1. K2Cu4Nb2TeSe7 in P1, middle pair: CHGNet 0.3.0 (machine-learned potential) pair interaction energy (negative = attractive) 0.000 eV
2. CuZn3Ga in #63, (100) surface, 6.4 Å thick layer: PBEsol (remark: doubtful) density of states within about 0.2 eV of the Fermi energy 0.384 states/eV per atom
3. Bi2Te3-type diindium tritelluride, Y_In defect, substitution level 1/14: r2SCAN-L (remark: doubtful: the cells may differ in a second way, such as a distortion that only some of them made, so their differences needn't come from the stated change) density of states within about 0.4 eV of the Fermi energy 0.185 states/eV per atom
4. YbOs2Si2 in #139, Ge_Si defect, substitution level 1/10: PBEsol density of states within about 0.4 eV of the Fermi energy 0.512 states/eV per atom
5. La2Pt3GaSi4 in C222, Lu substituting for La, 1 in 6: SG4 (remark: doubtful: it includes the strain energy of another functional's geometry) substitution energy 0.80 eV
6. Ga3Al2As5 in #12: LDA density of states within about 0.4 eV of the Fermi energy 0.464 states/eV per atom
7. Mg3Zn4O7 in #44, Cl_O defect (site 4 of 4), substitution level 1/14: LDA+U calculated largest energy gap near the Fermi level 2.137 eV, calculated E_LUMO − E_HOMO 0.000 eV
8. Co in P6/mmm, (0001) surface, 3.2 Å film: PBEsol+SOC density of states within about 0.2 eV of the Fermi energy 1.740 states/eV per atom, largest atomic spin magnetic moment 1.957 μ_B, largest absolute orbital contribution to an atom's magnetic moment 0.116 μ_B